Ni3GeSe4 (space group I-42m), (100) surface, 5.4 Å film
functional: HSE06
work function Φ: 5.21 eV

NiSnBi, (11-20) surface slab, about 8 Å thick (on the ordered crystal's own axes), with Pb for the outermost Sn
functional: r2SCAN
work function Φ: 4.18 eV

MoRu2Co (11-20) (space group P-6m2), 6.7 Å film
functional: PBEsol
work function Φ: 4.31 eV

V3Ir (110) (space group Fm-3m), 4.2 Å film
functional: r2SCAN
work function Φ: 4.68 eV

rock salt ScSe (110) (space group Fm-3m), 21.0 Å film
functional: BEEF-vdW
work function Φ: 3.38 eV

YCu2Si2, (100) surface slab, about 8 Å thick
functional: r2SCAN
work function Φ: 4.20 eV

GeO2, (001) surface slab, about 10 Å thick, with Te for the outermost O
functional: PBEsol
remark: doubtful
work function Φ: 5.38 eV

Fe4Co (001) (space group Fmmm), 9.9 Å film
functional: HSEsol
work function Φ: 5.02 eV

IrCoCuAl, (110) surface slab, about 8 Å thick
functional: HSE06
remark: doubtful
work function Φ: 4.66 eV

Pt5B2 (001) (space group C2/c), 11.4 Å film
functional: HSE06
work function Φ: 5.66 eV

L12 Pt3Ag (space group Pm-3m), (311) surface, 3.6 Å film
functional: SOGGA
work function Φ: 5.10 eV

NbPtGe (11-20) (space group P-6m2), 8.6 Å film
functional: LDA
work function Φ: 5.01 eV

Cu2Sb2S5 (space group C2/m), 2D sheet, 2 layers
functional: r²SCAN+D3(BJ)-ATM+SOC
work function Φ: 5.97 eV

LaAg2Sn2 (100) (space group I4/mmm), 9.0 Å film
functional: r²SCAN+SOC
work function Φ: 3.83 eV

Ru2RhAl3 (space group P4/mmm), (110) surface, 8.4 Å film
functional: PBEsol
work function Φ: 4.81 eV

Ti2TaGe2 (100) (space group P4/mbm), 6.8 Å film
functional: r²SCAN+D3(BJ)-ATM
work function Φ: 4.17 eV